Calculated properties

[r²SCAN] a-In–Ga–Zn–O with cation ratio In:Ga:Zn = 3:2:1, In atom (bonded to 5 O; to 6 O without the defect; 2.43 Å from the defect) at an O vacancy holding one H (charge -1; as H on metal; the missing O was bonded to 2 In, 1 Ga and 1 Zn; nearest metals Ga at 1.9 Å, Zn at 2.1 Å, In at 2.2 Å, In at 2.4 Å and In at 3.6 Å) (remark: not checked against measurements; a learned potential made the glass; it may ionize in a larger cell; metals trap two of the electrons, and in HSE06 such forms are almost never as stable as charge +1; without the cell's charged background, about 0.2 eV higher per unit of positive charge; with the core hole its sign may differ): initial-state contribution to the In 1s binding energy shift from the average over In atoms in the defect-free film = -0.25 eV, initial-state In 1s core-level binding energy shift relative to the same atom in the defect-free structure = 0.13 eV
[ωB97M-V with measured sublimation enthalpies] reaction Mo((CH3)3CN)2Cl2(g) + chd(g) → Mo(s) + C6H6(g) + 2 CH3C(CH2)CH3(g) + H2(g) + N2(g) + 2 HCl(g), chd: 1,3-cyclohexadiene (remark: this method missed its lab check): ΔH(298 K) of reaction = 0.56 eV
[r²SCAN+rVV10//rev-vdW-DF2] reaction Co(iPr-amd)2* → Co(iPr-amd)* + iPr-amd* on Si-terminated CoSi2(111) precovered with 6.1 H per nm², 1.49 nm² cell, iPr-amd: N,N'-diisopropylacetamidinate (remark: the same calculation in rev-vdW-DF2 missed its lab check on clean surfaces' barriers; the barrier may be far too high, as the path may not begin at the reactant's lowest pose; a lower path may have been missed; any barrier to entering the layer is left out; may be bound too weakly, as this method favours another spin): ETS − E(gas-phase reactant) = -1.06 eV
[r²SCAN] oxygen interstitial defect in amorphous In-Ga-Zn oxide of metal composition In:Ga:Zn = 2:1:3, at a site where it rests at charge 0 as a peroxide ion, with O bonded to Zn at 2.01 Å, Ga at 2.13 Å, Zn at 2.39 Å, and O bonded to Zn at 1.98 Å, Zn at 2.09 Å, In at 2.50 Å, Fermi level at the conduction band minimum, against ½O2 (remark: a learned potential made the glass; not checked against measurements, and a related check on crystals missed; one site in one model; includes a lasting rearrangement of the glass): defect formation energy, q = -2 = -0.11 eV
[r²SCAN molecular dynamics] initially bare Si(100), with buckled dimers (p(2×2)), after adding 13.5 F per nm², one impact of a neutral 50 eV Ar atom, incident along the normal, on a line that passes 1.99 Å from F 0.9 Å above the top and 1.23 Å from F 0.2 Å below the top, slab at 0 K, depths below the host's highest atom, negative above it (remark: one trajectory, not a mean): projectile depth after 0.8 fs = -3.55 angstrom, projectile depth after 5 fs = -2.90 angstrom, projectile depth after 9.2 fs = -2.25 angstrom, projectile depth after 13.4 fs = -1.60 angstrom, projectile depth after 17.8 fs = -0.95 angstrom, projectile depth after 21.5 fs = -0.44 angstrom
[RPBE//rev-vdW-DF2] dissociation of adsorbed Al(CH3CH(CH2)CH3)Cl into adsorbed Al(CH3CH(CH2)CH3) and adsorbed Cl on the Al-terminated NiAl(100) surface: activation barrier relative to the adsorbed reactant = 0.07 eV
[BEEF-vdW on rescaled rev-vdW-DF2 geometries] Ag_Ru in Ru(10-11) (site depth 4.4 Å) (remark: the same calculation in rev-vdW-DF2 missed its lab check on pure metals): energy to replace one ruthenium atom with silver using the elemental solids as reservoirs = 1.86 eV
[HSE06 on r²SCAN geometries] amorphous In-Ga-Zn oxide (In:Ga:Zn = 1:3:6), O atom (of a hydroxyl; neighbours Ga at 1.96 Å (which has 5 O), Zn at 2.11 Å (5 O); H at 0.981 Å; 0.98 Å from the defect) at interstitial H (charge -1; as a hydroxyl; nearest metals Ga at 2.5 Å, Zn at 2.7 Å, Ga at 2.8 Å, Zn at 2.9 Å and In at 2.9 Å) (remark: such values missed their lab check; a learned potential made the glass; metals trap two of the electrons, and in HSE06 such forms are almost never as stable as charge +1; includes a lasting rearrangement of the glass): oxygen-17 quadrupolar coupling C_Q = -4.94 MHz, asymmetry parameter of the nuclear quadrupole interaction = 0.66
[harmonic transition-state theory on RPBE//rev-vdW-DF2] the reaction cyclo[C(CH3)(O)CHCCHCH]* + O* → cyclo[C(CH3)(O)CHCCCH]* + OH* on Rh(100): 200 °C forward rate constant per site at unit coverages, log10(k/s⁻¹) = 0.9, 300 °C forward rate constant per site at unit coverages, log10(k/s⁻¹) = 3.0, 400 °C forward rate constant per site at unit coverages, log10(k/s⁻¹) = 4.4, log10 kb (s⁻¹ per site, unit coverages) at 300 °C = 3.2
[r²SCAN] bulk BP (F-43m) in which 1.56% of the phosphorus sites are occupied by germanium (impurity density 6.7×10²⁰ cm⁻³), non-SOC calculation, ordered array of neutral impurities, host at its undoped r2SCAN lattice constants (remark: not checked against measurements): height of the valence-band maximum (VBM) above the Fermi energy = 0.215 eV, EC − EF = 1.533 eV
[harmonic transition-state theory on RPBE//rev-vdW-DF2] splitting of surface-bound Al(CH3)2Cl into surface-bound Al(CH3)2 and Cl on the Al/Ir-terminated (110) face of IrAl already carrying 7.8 CH3 adsorbates per square nanometer, simulation cell of 1.02 nm² in the surface plane (remark: the surface itself rearranges; the layer rearranges into a higher form than its reference, and a lower one may exist; may be too fast, as any rise to the separated fragments isn't counted): log10 of the unblocked reaction probability per gas-surface encounter at 300 °C (no blocking by the layer) = -40.2
[r²SCAN on r²SCAN+rVV10 geometries] clean h-La2O3(0001) surface, F atom (bonded to 3 La of the surface; F-surface La 2.36 to 2.98 Å) of reacted XeF2 (split into Xe (on La) and 2 × F (on La)), at a coverage of 0.83/nm² (remark: other products may be lower; a little less sure, as it converged slowly): QTAIM charge of F in the presence of the core hole, including the hole's charge = -0.03 e, Bader electron gain ΔN of the adsorbate in response to core ionization (overestimates the transferred charge) = 0.20
[r²SCAN+rVV10] a CuInP2S6-type monolayer of CuAlP2Se6, in a form that is antipolar, with alternate rows of cells reversed, on the polar form's lattice (remark: not checked against measurements): E_rel (reference: polar phase) = -76.4 meV per 10-atom cell
[LDA] polar Pca2₁ ZrO2 containing Nd on 6.25% of cation sites together with compensating O-site vacancies on 1.56% of O sites, (111) film, biaxial strain ε = 0%, one Zr30Nd2O63 quasirandom cell, lowest-lying unconstrained +P to −P path found, 32 f.u. (remark: not checked against measurements): energy barrier for polarization reversal = 22.5 meV per formula unit
[HSE06 on r²SCAN geometries] a-GaZnO (Ga:Zn = 2:1), O atom (bonded to 2 Ga; to 3 Ga without the defect; 2.61 Å from the defect) at interstitial H (charge +1; as a hydroxyl; nearest metals Ga at 2.4 Å, Ga at 2.4 Å, Ga at 2.6 Å, Ga at 2.9 Å and Ga at 2.9 Å) (remark: such values missed their lab check; a learned potential made the glass; includes a lasting rearrangement of the glass): oxygen-17 quadrupolar coupling C_Q = -7.16 MHz
[rev-vdW-DF2//r²SCAN+rVV10] tetragonal SrTiO3(001) with TiO2 termination, initially bare, after exchange of 5.0 O/nm², each for 2 F, removal of one surface atom as SrF2(g), lateral cell area of 1.21 nm² (remark: not checked against measurements; a rebuilt layer, which a real surface needn't reach; an upper bound; the slab may be too thin): removal energy at the easiest site found, with any ligands taken from the surface = 5.43 eV
[r²SCAN+rVV10 on rev-vdW-DF2 geometries] bare Ag(111) substrate, ordered monolayer of the thiol C7H8S (R-SH → RS* + ½ H2, R = benzyl), molecular coverage 3.97 nm⁻², 2 per periodic cell (remark: not checked against measurements; without the metal adatoms that real thiolates bind): monolayer formation energy per molecule from the uncoated substrate and the vapor (negative values favorable) = -1.24 eV
[DD-r²SCAN] 4H-silicon carbide [P6_3mc], Zn_Si, at a hexagonal (h) Si lattice site, total spin moment 3 μB in the +1 charge state and 2 μB in the 0 charge state (remark: the spin is unsure): offset ΔQ of the potential energy curve minima for charge states +1 and 0 = 1.02 amu^½ Å, maximum atomic displacement between charge states +1 and 0 = 0.10 angstrom
[r²SCAN+rVV10] WCl5 on fluorinated monoclinic ZrO2(-111) with 18.0 F/nm², undissociated, 0.75 molecules/nm² (remark: the surface is metastable, as it has a lower form; a bond of the surface opens): d_min(Cl_ads-Zr_surf) = 2.65 angstrom, d_min(W_ads-F_surf) = 2.17 angstrom, largest Δd(W-Cl) on adsorption = 0.222 angstrom
[LAK on r²SCAN geometries] amorphous InGaZnO4 of low density (5.53 g/cm³), Zn atom (bonded to 4 O; 3.23 Å from the defect) at an O vacancy with one H 2.7 Å away (charge -1; as H on metal; the missing O was bonded to 2 In and 1 Zn; the metals nearest to the vacant site are Zn at 1.7 Å, In at 1.7 Å, In at 2.3 Å, Zn at 3.2 Å and In at 3.3 Å) (remark: such values missed their lab check; a learned potential made the glass; metals trap two of the electrons, and in HSE06 such forms are almost never as stable as charge +1): zinc-67 quadrupolar coupling C_Q = -14.8 MHz
[RPBE] Co diffusion along the coincidence interface of Cu(111) with N-terminated TiN(111), matched at 4:3 surface cells, rotated by 30°, TiN strained by -2.4% and -2.4% (remark: the same calculation in r2SCAN missed its lab check; an idealized interface): energy change on segregation from the lowest-energy site in bulk Cu (negative if energetically favourable) = -0.31 eV
[rev-vdW-DF2] bare Al(111) substrate, ordered monolayer of the alcohol C18H38O (R-OH → RO* + ½ H2, R = octadecyl), molecular coverage 3.63 nm⁻², 1 per periodic cell (remark: this kind of calculation missed its lab check): monolayer height, measured from the uncoated surface's highest atom to the molecules' highest atom with H omitted = 17.1 angstrom
[B2GP-PLYP-D3(BJ)//ωB97X-D3(BJ)] the gas-phase dissociation ScEt2(OH) → ScEt2 + OH (remark: not checked against measurements): bond strength (BDE, 0 K) = 5.73 eV
[HSE06 on r²SCAN geometries] a-GaZnO (Ga:Zn = 1:1), Zn atom (bonded to 4 O; 2.85 Å from the defect) at interstitial H (charge -1; as H on metal; nearest metals Ga at 1.5 Å, Zn at 2.8 Å, Zn at 2.9 Å, Ga at 3.1 Å and Ga at 3.2 Å) (remark: such values missed their lab check; a learned potential made the glass; usually not the lowest form at this charge): zinc-67 quadrupolar coupling C_Q = -25.3 MHz
[HSE06] rutile titania, Ta_Ti, charge 0, spin 1/2, about C2v symmetry, nucleus: Ti with 6 O at 1.93 to 2.00 Å, 3.56 Å from the atom with the most spin, mean of 2 alike (remark: hardly checked against measurements for such a metal; the defect's images may have set the spin's place; much of the isotropic part may be the PAW potential's error; the orbital term is left out, and may be large): smallest-magnitude principal value of the ⁴⁷Ti hyperfine tensor = -1.98 MHz, principal titanium-47 hyperfine parameter of intermediate magnitude = -2.29 MHz, largest-magnitude principal value of the ⁴⁷Ti hyperfine tensor = -3.33 MHz, core correction A1c to the isotropic ⁴⁷Ti HFCC = 1.05 MHz
[RPBE on r²SCAN geometries] disilicon dinitride oxide, primary N recoil, sinoite phase, lattice parameters c < b < a, knock-on atom bound to 3 Si, supercell of 200 atoms at 0 K, launched with 17.2 eV in the [-0.36 -1 0.1] direction, 69° from head-on toward a bonded neighbour, O atom 4.1 Å ahead and 0.2 Å off the launch line, single run (remark: not checked against measurements): trajectory maximum of E_pot − E_pot(perfect crystal) = 14.08 eV
[r²SCAN on HSE06 geometries] HZO [Pc], nearest-neighbor W_Hf–La_Hf pair, polar orthorhombic phase, Hf and Zr in alternate (001) planes, charge -1, spin 1, about C1 symmetry, nucleus: Zr with 7 O at 2.01 to 2.34 Å, 3.44 Å from the atom with the most spin: local spin population from Voronoi analysis = 0.017 electrons
[DD-PBE0 on r²SCAN geometries] single interstitial Ag atom in a-Zn2SiO4, charge q = -1, EF − E_VBM = Eg/2, mean of the per-cell minimum-energy sites (remark: not checked against measurements; a learned potential made the glass): solution energy relative to an isolated Ag atom = 1.19 eV
[PBE0-D3(BJ)/SMD//B3LYP-D4] aqueous cleavage of the Hf-O bond of Hf(OH)3-OAl(OH)2(H2O) (a cluster model of doped or mixed HfO2) by water, +3 explicit H2O, pure H2O, hydrolysis (remark: this method missed its lab check; includes the metal's uptake of water; the metal may hold too few waters; forms with a further bridge, which can be much lower, were left out): ΔG‡ (Hf–O cleavage, 25 °C, vs. separated reactants) = -13.0 kJ mol⁻¹
[ωB97X-D3(BJ)] the transition state of the gas-phase protolysis SiHCl2F + HF → SiCl2F2 + H2, singlet path: absolute frequency of the imaginary mode = 1087 cm-1, additional inter-reactant Si–H bond distance = 1.78 angstrom, Mayer bond order for the additional inter-reactant Si-H bond = 0.21, q_Hirshfeld (first reactant fragment) = 0.02 e
[binary-encounter-Bethe (BEB) theory on G0W0 levels//ωB97X-D3(BJ)] gaseous SiCl(OSiH3), name: chloro(siloxo)silicon (remark: not checked against measurements): position of the maximum in the electron ionisation cross-section = 68 eV
[HSE06 on r²SCAN geometries] a-In–Ga–Zn–O with cation ratio In:Ga:Zn = 3:1:1, O atom (neighbours Ga at 1.91 Å (which has 3 O), Zn at 1.95 Å (4 O), In at 2.16 Å (6 O); 2.86 Å from the defect) at an O vacancy with one H 2.2 Å away (charge 0; as H on metal; the missing O was bonded to 2 In and 1 Ga; the metals nearest to the vacant site are In at 1.7 Å, Ga at 1.9 Å, In at 2.9 Å, Zn at 3.2 Å and In at 3.4 Å) (remark: not checked against measurements; a learned potential made the glass; it may ionize in a larger cell; this form is never the stable one in HSE06): ¹⁷O Fermi contact term = -100 MHz, principal ¹⁷O HFCC (smallest in magnitude) = -84.0 MHz, principal ¹⁷O HFCC (middle in magnitude) = -85.0 MHz, principal value of A(¹⁷O) with the largest magnitude = -131 MHz